Calculated properties

SrLaFeRuO6 (space group Pc, monoclinic); r2SCAN+U; calculated minimum direct band gap: 0.44 eV
PuO(CO3) (space group P63/mmc, hexagonal); HSE06 hybrid DFT; calculated minimum direct band gap: 3.32 eV
NaLiCa2Cl6 (space group R3, rhombohedral); r2SCAN+rVV10; calculated minimum direct band gap: 6.44 eV
Fr2ZnFe(CN)6 (space group Fm-3m, cubic); HSE06 hybrid DFT; calculated minimum direct band gap: 6.03 eV; calculated energy gap including spin-orbit interaction: 5.69 eV; calculated smallest direct gap including spin–orbit coupling (SOC): 6.00 eV